monoclinic CuI2O6 (space group P21/m) was studied in HSE06+D3(BJ), where its calculated energy separation between the highest filled and lowest empty states equals 3.473 eV and its largest atomic spin magnetic moment equals 0.781 μB.

Bromine at the sulfur position in hexagonal titanium monosulphide (space group P63/mmc) (1 in 18) was studied in optB88-vdW, where its DOS within ~0.4 eV of E_F equals 0.692 states/eV per atom.

tetragonal Sc3SiN (space group P4/mbm) was studied in BEEF-vdW, where its DOS within ~0.2 eV of E_F equals 0.861 states/eV per atom.

hexagonal PdPt2La3Mg3(10-10) surface (space group P-62m) (6.6 Å film) was studied in hybrid DFT (HSE06), where its calculated band gap E_g equals 0.0 eV.

monoclinic Cd8SeS3Te4 (space group Pm) was studied in MACE-MPA-0 (machine-learned potential), where its B_0 equals 39 GPa.

Cu2HfS2Se (space group C2/m) was studied in hybrid DFT (HSE06), where its calculated band gap E_g equals 1.7 eV.

Within DFT (r2SCAN), a neutral tellurium antisite on the cadmium site (next to 2 Se and 2 Te) in orthorhombic Hg2Cd2SeTe3 (space group Amm2) (32-atom cell, from the pure elements) is found to have a ΔE_f of 2.7 eV.

tetragonal Ru3NbGe2 (space group P4/mmm) was studied in DFT-PBEsol, where its volume equals 14 Å³/atom.

Pd substituting for Ni in Zr2NiGe2 (space group C2/m) (1 in 6) was studied in MACE-MPA-0 (machine-learned potential), where its ΔE_sub equals 0.0 eV.

monoclinic NbTiSi4(100) surface (space group C2/m) (20.4 Å film) was studied in DFT-PBEsol, where its E_vac − E_F equals 4.4 eV.

Within DFT (r2SCAN), a (110)-oriented slab of In2Ir (about 9 Å thick, with Mg for the outermost In) (remark: doubtful) is found to have a DOS within ~0.2 eV of E_F of 0.428 states/eV per atom.

Within rMS-RPBEl, trigonal VMo2Se2Te4 (space group P3m1) is found to have a largest atomic spin magnetic moment of 1.232 μB.

A neutral Al vacancy (site 3 of 4) in GaAlP2 (space group P3m1) (48-atom cell) was studied in DFT (r2SCAN), where its net spin magnetisation per cell equals 2.999 μB and its largest atomic spin magnetic moment equals 0.415 μB.

Within DFT (r2SCAN), zirconium at the niobium position in tetragonal FeNb4P (space group P4/mcc) (1 in 16) is found to have a unit-cell parameter a of 6.095 Å, a cell parameter along the c axis of 5.131 Å, a doped-site bond distance d_avg, averaged over the 15 nearest neighbours of 3.031 Å and a change in average atomic volume of 1.010 %.

A neutral yttrium interstitial in trigonal In3NiY3Si2 (space group P31m) (27-atom cell, from the pure elements) was studied in N12 (remark: doubtful: it includes the strain energy of another functional's geometry), where its ΔE_f equals 3.7 eV.

cubic InPdPtY(110) surface (space group F-43m) (11.8 Å film) was studied in rVV10, where its E_vac − E_F equals 3.9 eV.

trigonal NiRhRu4(11-20) surface (space group P3m1) (4.0 Å film) was studied in DFT-PBEsol, where its DOS within ~0.2 eV of E_F equals 1.860 states/eV per atom.

Within HISS, monoclinic GaNaAs(001) surface (space group C2/m) (21.3 Å film) is found to have an ionization energy of 3.1 eV.

A neutral rhodium antisite on the silicon site in orthorhombic NiRh2YSi2 (space group Imma) (36-atom cell, from the pure elements) was studied in SOGGA (remark: doubtful: it includes the strain energy of another functional's geometry), where its ΔE_f equals 2.1 eV.

Within DFT (r2SCAN), a neutral molybdenum interstitial in tetragonal In3MoZr4 (space group P4/mmm) (32-atom cell, from the pure elements) is found to have a ΔE_f of 2.8 eV.

Within DFT-PBEsol, tetragonal ZnNiPt2(100) surface (space group I4/mmm) (9.7 Å film) is found to have a net spin moment of 0.2 μB/atom.

Within DFT (r2SCAN), cubic PtMoVTi(110) surface (space group F-43m) (8.7 Å film) is found to have an E_vac − E_F of 4.7 eV.

Within EAM (force field), Pd2Ag2Al (space group I4/mmm) (remark: doubtful: it relaxed to a cell whose proportions differ from the given one's by over 8%) is found to have a Voigt–Reuss–Hill shear modulus of 39.54 GPa, a VRH Young's modulus of 107.4 GPa, an elastic modulus C11 of 201.4 GPa, an elastic modulus C12 of 80.37 GPa, an elastic modulus C13 of 106.6 GPa and an elastic modulus C33 of 146.8 GPa.

orthorhombic Ag3Pd5 (space group Cmmm) was studied in DFT (r2SCAN), where its θ_D from the mean sound velocity equals 263.5 K.